formula & space group & case & theory & remark & result \\
\hline
trigonal Ge$_{2}$Si & P3m1 & neutral Ge antisite on the Si site (site 4 of 4), Ge-rich limit, 48-atom supercell & SCAN & doubtful: it includes the strain energy of another functional's geometry & formation energy 0.13 eV \\
monoclinic ordered PbS$_{0.75}$Te$_{0.25}$ & C2/m & - & MACE-MPA-0 (machine-learned potential) & - & volume 29.2 Å³/atom \\